DFT results

With DFT-HSE06, we obtain for a neutral Zn-on-Cu antisite (site 2 of 3) in Cu5Zn6 (space group Immm) (33-atom cell, Cu-rich) (remark: doubtful: it includes the strain energy of another functional's geometry) an energy of formation of 0.49 eV.
With DFT-HSE06, we obtain for a neutral native Pb interstitial in PbSnSSe (space group No. 11) (relative to the pure elements, supercell of 32 atoms) (remark: doubtful: it includes the strain energy of another functional's geometry) an energy of formation of 2.16 eV.
Calculations on a neutral Sc vacancy defect (next to 4 Hf, 4 Mg and 4 Sc) in Mg3Sc4Hf (space group No. 123) (relative to the pure elements, supercell of 32 atoms) with DFT-HSE06 (remark: doubtful: it includes the strain energy of another functional's geometry) yield an energy of formation of 2.02 eV.
Calculations on a neutral Zn-on-Al antisite (site 2 of 3) in Ta2Zn3Al3 (space group Pmmm) (32-atom cell, from the pure elements) with DFT-PBEsol yield an energy of formation of -0.09 eV.
Calculations on a neutral W vacancy defect (site 6 of 6) in ZrTaW14 (space group No. 65) (relative to the pure elements, supercell of 32 atoms) with DFT-r2SCAN yield an energy of formation of 3.75 eV.
Calculations on a neutral Hf-on-Cu antisite (13-fold site) in Hf5Cu3 (space group P4/mmm) (32-atom cell, Hf-rich) with DFT-PBEsol yield an energy of formation of 1.06 eV.
Calculations on a neutral Ti vacancy defect (site 1 of 2) in Ti3MnPt12 (space group No. 123) (relative to the pure elements, supercell of 32 atoms) with GAM (remark: doubtful: it includes the strain energy of another functional's geometry) yield an energy of formation of 3.30 eV.
Calculations on a neutral N interstitial in VHf2TaC4 (space group R-3m) (32-atom cell, from the pure elements) with r²SCAN+SOC (remark: doubtful: it includes the strain energy of another functional's geometry) yield an energy of formation of 2.25 eV.
Calculations on a neutral Se-on-Te antisite (next to 1 Cd and 3 Hg) in Cd2Hg4Se3Te3 (space group Cm) (36-atom cell, from the pure elements) with DFT-PBEsol yield an energy of formation of -0.18 eV.
With DFT-r2SCAN, we obtain for a neutral Sr vacancy in SrY2Te4 (space group P2/m) (28-atom cell, from the pure elements) an energy of formation of 5.41 eV.
Calculations on a neutral Y vacancy defect (next to 4 Pd and 4 Zn) in Y3Pd2Zn (space group No. 164) (relative to the pure elements, supercell of 36 atoms) with PET-MAD-S 1.6 (machine-learned potential) yield an energy of formation of 1.81 eV.
Calculations on a neutral Al antisite on the Mg site (next to 12 Mg) in Mg14CuAl (space group No. 187) (relative to the pure elements, supercell of 48 atoms) with PET-OMAD-S (machine-learned potential) yield an energy of formation of -0.08 eV.
With DFT-r2SCAN, we obtain for a neutral Te vacancy defect in CuHg2GaTe4 (space group No. 82) (relative to the pure elements, supercell of 32 atoms) (remark: doubtful) an energy of formation of 1.78 eV.
Calculations on a neutral V vacancy in VPd2NiGe2 (space group P-4m2) (24-atom cell, from the pure elements) with r²SCAN+rVV10 (remark: doubtful: it includes the strain energy of another functional's geometry) yield an energy of formation of 0.38 eV.
Calculations on a neutral Ca-on-Ba antisite in BaCaZnS3 (space group Cmcm) (36-atom cell, from the pure elements) with r²SCAN+D3(BJ)-ATM yield an energy of formation of 0.94 eV.
Calculations on a neutral Cd vacancy (next to 2 Se and 2 Te) in Cd6SSe2Te3 (space group C222) (24-atom cell, from the pure elements) with DFT-r2SCAN yield an energy of formation of 2.94 eV.
Calculations on a neutral native In interstitial in ZrPdIn2 (space group No. 123) (relative to the pure elements, supercell of 32 atoms) with rev-vdW-DF2 (remark: doubtful: it includes the strain energy of another functional's geometry) yield an energy of formation of 4.47 eV.
With DFT (LDA), we obtain for a neutral In vacancy defect in La7In (space group No. 225) (supercell of 32 atoms, under lanthanum-rich conditions) (remark: doubtful: it includes the strain energy of another functional's geometry) an energy of formation of 0.99 eV.
Calculations on a neutral Tl vacancy in Tl2HgSiSe4 (space group I-42m) (32-atom cell, from the pure elements) with DFT-PBEsol yield an energy of formation of 1.15 eV.
Calculations on a neutral Pt vacancy defect in PtIn5 (space group No. 140) (supercell of 24 atoms, under platinum-rich conditions) with optPBE-vdW (remark: doubtful: it includes the strain energy of another functional's geometry) yield an energy of formation of 1.41 eV.
Calculations on a neutral Sc vacancy (site 1 of 4) in Y3Sc4AlN8 (space group P2) (32-atom cell, from the pure elements) with DFT-r2SCAN (remark: doubtful: the cells may be in different spin or electronic states, so their differences needn't come from the stated change) yield an energy of formation of 9.61 eV.
With DFT-PBEsol, we obtain for a neutral Al antisite on the Ni site in FeCoNiAl (space group No. 216) (relative to the pure elements, supercell of 32 atoms) an energy of formation of 0.45 eV.
Calculations on a neutral Ge vacancy defect (site 3 of 9) in Ge9Si5 (space group No. 8) (supercell of 42 atoms, under silicon-rich conditions) with DFT-PBEsol yield an energy of formation of 2.77 eV.
With DFT-PBEsol, we obtain for neutral Li at an interstitial site in Ca3STe2 (space group No. 164) (relative to the pure elements, supercell of 24 atoms) an energy of formation of 0.48 eV.